{"formula": "free-standing ZrO2 slab (parent phase: polar orthorhombic Pca21, orientation: (101), cation layers: 8)", "case": "polar c axis, -1.5% in-plane biaxial strain, 1 OH⁻ on the P+ face and 1 H⁺ on the P− face per 36 Å²", "xc": "r2SCAN+rVV10", "remark": "not checked against measurements", "bulk stress σxx at the same strain (x along the 4.99 Å in-plane cell edge, tension positive) [GPa]": -6.26, "σ22 for bulk material strained to match the film (axis 2 in-plane and perpendicular to the 4.99 Å cell edge, tension positive) [GPa]": -5.62, "absolute off-diagonal in-plane stress σxy of the equally strained bulk crystal (x ∥ 4.99 Å lattice vector) [GPa]": 0.06, "longitudinal surface stress along the 4.99 Å edge of the surface cell (negative if compressive) [N/m]": 1.19, "surface stress τ transverse to the 4.99 Å unit-cell edge (τ > 0 tensile) [N/m]": 5.18, "absolute off-diagonal component of the surface stress tensor, with one axis along the 4.99 Å cell edge [N/m]": 1.30}